## SnHgS (space group P2_1/m, #11), (010)-oriented surface, 6.0 Å film
DFT-r2SCAN results
calculated bandgap: 1.03 eV

## AgTi2Zr3 (space group P4/mmm, #123)
DFT-HSE06 results
calculated bandgap: 0.00 eV

## Hf4C2AsSe (space group P-6m2, #187), (11-20)-oriented surface, 6.8 Å film
r2SCAN+SOC results
calculated bandgap: 0.00 eV

## Nb3ZrC3 (space group R3m, #160), (11-20)-oriented surface, 7.9 Å film
rMS-RPBEl results
calculated bandgap: 0.00 eV

## CuRh3Ti2 (space group P-3m1, #164)
HISS results
calculated bandgap: 0.00 eV

## ordered Hg0.25Zn0.75S (space group Amm2, #38)
r2SCANh results
calculated bandgap: 2.20 eV

## Ba2SnO4 (space group Ama2)
DFT-HSE06 results
calculated bandgap: 3.91 eV

## AlInS3 (space group Cmc2_1, #36), 2D sheet, 3 layers
HSE06+D3 results
calculated bandgap: 3.24 eV

## Ga2Sr2BaSi2 (space group Immm, #71), (100)-oriented surface, 10.4 Å film
DFT-HSE06 results
calculated bandgap: 0.00 eV

## ordered MgS0.5Te0.5 (space group R3m, #160), (11-20)-oriented surface, 6.4 Å film
mTASK results
calculated bandgap: 4.30 eV

## NiMnGe (space group Pnma, #62)
DFT-PBEsol results
calculated bandgap: 0.00 eV

## γ-CsPbI3 (space group Pnma), (001) surface, 8.8 Å film
DFT-HSE06 results
calculated bandgap: 3.39 eV

## BiTaTi2 (space group P4/mmm, #123), (110)-oriented surface, 9.8 Å film
DFT-PBEsol results
calculated bandgap: 0.00 eV

## MnCrVSi (space group F-43m, #216), (110)-oriented surface, 8.0 Å film
DFT-r2SCAN results
remark: doubtful
calculated bandgap: 0.00 eV

## KBiO2 (space group C2/c), (100) surface, 15.9 Å film
DFT-HSE06 results
calculated bandgap: 2.94 eV

## Heusler SnNiRh2, (110)-oriented surface, 6.5 Å film
PBEsol+DMFT results
calculated bandgap: 0.00 eV